Calculated properties

acid ionization of [Sr(C6H6O7)(H2O)6] to [Sr(C6H5O7)(H2O)5]⁻ and H⁺ with loss of H2O in aqueous solution, ligand, in any protonation state: citrate; r2SCAN-D4/SMD//B3LYP-D4 with no outer waters and a literature proton hydration energy (remark: the same calculation in ωB97M-V/SMD missed its lab check; the method's mean absolute error on like measurements is 4.0 log units); pKa at 25 °C 6.5
o-HfO2 [Pca21, no. 29], Vac_O-Si_Hf pair, charge -1, spin 1/2, on the O site with 3 Hf at a mean 2.10 Å, about C1 symmetry, nucleus: Si with 2 O at 1.74 to 1.75 Å, part of the defect and with the most spin; PBEsol on HSE06 geometries (remark: the electron may be partly the host's own); net spin on the atom (in its Voronoi cell) 0.443 electrons
polar orthorhombic (Pca21) HfO2 with N on 3.12% of the anion sites and compensating vacancies on 1.56% of the O sites, (001) film at 0% biaxial strain, Hf32O61N2 cell, uniform polarization reversal with oxygen crossing the cation planes, through Pbcm; r2SCAN+rVV10; mean travel of the anions relative to the cations 0.700 Å; effective charge of an anion over its travel -2.03 e
α-cristobalite SiO2(101) surface with 4.9 single silanol groups per nm², band of the bend of OH bonded to Ta (one mode per cell) at the reacting site after the step Ta-O-H* + HfCl4 → Ta-O-HfCl3* + HCl (earlier: TaCl5 binds at O-H and loses Cl as HCl, then H2O replaces the grafted group's Cl with OH, releasing HCl (four times)), 1.6 nm² cell; GGA-PBEsol (remark: such values missed their lab check in r2SCAN+rVV10; the product may have lower forms); harmonic wavenumber 501 cm-1
oxidation of the Ge–Si bond in the SiGe cluster model GeH2(SiH3)-SiH3 by H2O2 in aqueous solution, 1 further explicit water, etchant at 1 mol/L, multistep oxidation; PBE0-D3(BJ)/SMD//B3LYP-D4 (remark: this method missed its lab check); Gibbs energy of the reactant complex relative to the separated reactants (25 °C) 24.3 kJ/mol; Gibbs energy of the first transition state relative to the separated reactants (Si-O forms, 25 °C) 141.3 kJ/mol; Gibbs energy of the intermediate relative to the separated reactants (with the bond whole, 25 °C) 135.3 kJ/mol; Gibbs energy of the second transition state relative to the separated reactants (Ge-O forms, Ge-Si breaks and O-O breaks, 25 °C) 133.0 kJ/mol; Gibbs energy of the product complex relative to the separated reactants (25 °C) -380.7 kJ/mol
CH3* → CH2* + H* step on Al-terminated D0₂₃-ZrAl3(110); optB88-vdW//rev-vdW-DF2 (remark: not checked against measurements); reaction energy (each species adsorbed separately) -0.19 eV
polar orthorhombic (Pca21) Hf0.5Zr0.5O2 with Ca on 6.25% of the cation sites and compensating vacancies on 3.12% of the O sites, (001) film at +2% biaxial strain, one quasi-random Hf15Zr15Ca2O62 cell, uniform polarization reversal with the polar and spacer layers swapping roles; DFT-LDA (remark: the same calculation in r2SCAN+rVV10 missed its lab check; real films switch at far lower fields); intrinsic coercive field from the path's steepest slope (forward) 11.1 MV/cm; intrinsic coercive field from the path's steepest slope (backward) 11.3 MV/cm
alpha-Bi2Te3, Fe_i, with the pure elements as reservoirs; rev-vdW-DF2 with HSE06 band edges (remark: a lower state may be missing; not checked against measurements); formation energy with Fermi level in mid gap 1.42 eV; most stable charge with Fermi level in mid gap 2 e
MoP [P-6m2, no. 187], dissolved Au, rich limits set by the pure elements or spontaneous vacancies, ignoring other compounds; RPBE on r2SCAN geometries (remark: not checked against measurements); equilibrium activation energy of diffusion as an interstitial, from its most stable site (Mo-rich) 6.04 eV; equilibrium activation energy of diffusion as an interstitial, from its most stable site (P-rich) 5.92 eV
MoC [P-6m2], W on Mo's site; PBEsol on r2SCAN geometries (remark: not checked against measurements); solution energy (against bulk W and bulk Mo) -0.04 eV
fluorinated wurtzite ZnO(10-10), with 11.9 F per nm², Si atom (in ClH2Si; bonded to 2 H and Cl, and to F of the surface) of reacted SiH2Cl2 (split into ClFH2Si (with F from the slab, with no bond to the surface) and Cl (on Zn)), coverage 0.75 per nm²; r2SCAN ΔSCF on r2SCAN+rVV10 geometries (remark: not checked against measurements; the surface is metastable, as it has a lower form; other products may be lower); core-level Si 2p3/2 binding-energy shift (relative to Si bonded to 2 H and 2 Cl in gaseous SiH2Cl2) 0.06 eV; initial-state part of the Si 2p3/2 shift (relative to Si bonded to 2 H and 2 Cl in gaseous SiH2Cl2) 0.71 eV; final-state (screening) part of the Si 2p3/2 shift (relative to Si bonded to 2 H and 2 Cl in gaseous SiH2Cl2) -0.65 eV
amorphous Y2O3 network, one triplet O2 molecule, at one cell's lowest site, centred 1.37 Å from the nearest atom of the undisturbed glass, closest contact O to O 2.54 Å; PBE0-D3(BJ) on r2SCAN+rVV10 geometries (remark: not checked against measurements; a learned potential made the glass; bonds of the glass change; the search can miss sites where the gas takes an electron or reacts; counted from a lower form of the glass; the gas is partly an ion, which semilocal DFT favours; some of the gas's spin passes to the glass); solution energy (from the free gas, negative if bound) 0.83 eV